Calculated properties

Within r2SCAN, Na₂HfTe₃ (space group C2/m, #12) is found to have an incompressibility of 29 GPa.
Within r2SCAN, the (010) face of Hf₃PtN (space group Pnma, #62) is found to have a surface energy per unit area of 2.3 J m-2.
The (112̄3) face of CaBi₃O₆ (space group R3̄, #148) was studied in r2SCAN (remark: perhaps lowered by a distortion), where its surface energy per unit area equals 0.3 J m-2.
Within r2SCAN+U, CuFeGaO₄ (space group Imma, #74) is found to have a formation enthalpy of -1.5 eV per atom.
Within phonons alone in PBEsol, with the spins held in order, at 300 K, Cu₂MnSe₄ (space group Imma, #74) is found to have an electron MFP for e-ph scattering ℓ_e-ph(300 K) of 4.2 nm and an electron-phonon resistivity ρ_e-ph at T = 300 K of 55.79 μΩ cm.
Within r2SCAN+rVV10, KSrPO4 (space group Pnma) is found to have a formation enthalpy of -3.0 eV per atom.
MnIn2F6 (space group Imma) was studied in HSE06, where its calculated band gap equals 3.5 eV.
ZnBe₃Te₄ (space group I4̄2m, #121) (temperature: 300) was studied in HSE06, where its lattice thermal conductivity (LTC) along the highest-LTC direction, HSE06-BTE, 300 K equals 23.53 W m-1 K-1, its Tr(κ_L)/3 of the isotope-pure crystal at 300 K from the phonon Boltzmann equation with HSE06 equals 25.63 W m-1 K-1, its fraction of the scattering of heat-carrying phonons arising from four-phonon (4ph) processes in an HSE06 Boltzmann transport calculation at 300 K equals 7.2 %, its phonon mean free path at 50% cumulative lattice thermal conductivity at 300 K (BTE, HSE06) equals 163.0 nm, its HSE06 lattice thermal conductivity in the a direction at 300 K from the phonon BTE equals 23.53 W m-1 K-1 and its κ_lat along the b axis at 300 K from the phonon Boltzmann equation in HSE06 equals 23.53 W m-1 K-1.
CaV₂O₆ (space group C2/m, #12) was studied in HSE06, where its HSE06 lattice thermal conductivity in the a direction at 300 K from the phonon BTE equals 2.07 W m-1 K-1, its κ_lat along the b axis at 300 K from the phonon Boltzmann equation in HSE06 equals 5.88 W m-1 K-1, its lattice thermal cond. κ_latt ∥ c (T = 300 K, HSE06, Boltzmann eq.) equals 3.15 W m-1 K-1, its phonon mean free path at 50% cumulative lattice thermal conductivity at 300 K (BTE, HSE06) equals 4.9 nm, its Tr(κ_L)/3 of the isotope-pure crystal at 300 K from the phonon Boltzmann equation with HSE06 equals 3.65 W m-1 K-1 and its fraction of the scattering of heat-carrying phonons arising from four-phonon (4ph) processes in an HSE06 Boltzmann transport calculation at 300 K equals 27.8 %.
Hf₄TiC₅ (space group R3̄m, #166) (compare: mixture) was studied in LDA, where its DFT-LDA atomic volume equals 11.51 Å3/atom and its energy of formation ΔE_f (DFT-LDA) equals -0.973 eV per atom.
Within HSE06+D3, Pt₂Te₂Se (space group R3̄m, #166) (remark: without scattering by electrons; metallic, and in good metals electrons carry most of the heat; the lattice part leaves out scattering by electrons, so may be too high) is found to have a HSE06 lattice thermal conductivity in the a direction at 300 K from the phonon BTE of 12.46 W m-1 K-1, a κ_lat along the b axis at 300 K from the phonon Boltzmann equation in HSE06 of 12.46 W m-1 K-1, a lattice thermal cond. κ_latt ∥ c (T = 300 K, HSE06, Boltzmann eq.) of 2.55 W m-1 K-1, a lattice thermal conductivity (LTC) along the highest-LTC direction, HSE06-BTE, 300 K of 12.46 W m-1 K-1 and a Tr(κ_L)/3 of the isotope-pure crystal at 300 K from the phonon Boltzmann equation with HSE06 of 9.38 W m-1 K-1.
pseudobrookite Sc₂TiO₅ (temperature: 300) was studied in r2SCAN, where its phonon thermal conductivity along the c axis at 300 K from r2SCAN Boltzmann transport calculations equals 9.54 W m-1 K-1.
Within HSE06, Cd4ZnO5 (space group R-3m) is found to have a net magnetization of 0.0 Bohr magnetons per atom.
Within HSE06+D3, HAsO3 (space group P21/c) is found to have a HSE06 lattice thermal conductivity in the a direction at 300 K from the phonon BTE of 3.32 W m-1 K-1, a κ_lat along the b axis at 300 K from the phonon Boltzmann equation in HSE06 of 2.59 W m-1 K-1, a lattice thermal cond. κ_latt ∥ c (T = 300 K, HSE06, Boltzmann eq.) of 15.92 W m-1 K-1, a fraction of the scattering of heat-carrying phonons arising from four-phonon (4ph) processes in an HSE06 Boltzmann transport calculation at 300 K of 26.0 %, a lattice thermal conductivity (LTC) along the highest-LTC direction, HSE06-BTE, 300 K of 15.93 W m-1 K-1 and a phonon mean free path at 50% cumulative lattice thermal conductivity at 300 K (BTE, HSE06) of 31.2 nm.
Within r2SCAN+rVV10, Tl₂Sb₃Te₆ (space group R3̄m, #166) is found to have an unscreened plasma frequency along a of 2.43 eV, a plasma frequency along the b axis of 2.43 eV, an ω_p (E ∥ c) of 2.02 eV and a largest principal plasma frequency of 2.43 eV.
Within G0W0 from r2SCAN, Rb2Tl2Br5 (space group Ima2) is found to have a reduction in band dispersion at E_F by G₀W₀ corrections to r²SCAN of -31 %, an occupied band width W_occ (G0W0 starting from r²SCAN) of 7.52 eV and a quasiparticle renormalization factor Z at E_F from G₀W₀ on top of r²SCAN of 0.609.
NbWB₃ (space group Cmcm, #63) was studied in r2SCAN, where its cell volume per atom equals 10 Å3/atom.
SrPdIn (space group Pnma, #62) was studied in r2SCAN, where its net magnetization equals 0.0 Bohr magnetons per atom.
ScNbN₂ (space group P6₃/mmc, #194) was studied in r2SCAN, where its shear modulus of elasticity equals 203 GPa and its Young's modulus E equals 491 GPa.
Within HSE06, Ca₃CdO₄ (space group Pmmn, #59) is found to have a calculated band gap of 3.2 eV.
Within r2SCAN, ThNiAg (space group P-62m) is found to have a cell volume per atom of 20 Å3/atom.
SbSiTe3 (space group R3m) was studied in r2SCAN+rVV10, where its net magnetization equals 0.0 Bohr magnetons per atom.
Ba₆Ti₇Ta₉O₄₂ (space group Cm, #8) was studied in r2SCAN, where its incompressibility equals 151 GPa.
TlGdSe2 (space group R-3m) was studied in r2SCAN, where its incompressibility equals 42 GPa.